Calculated properties

RPA@r²SCAN gives Sn2LaSb (No. 123) an E_f of -0.56 eV per atom.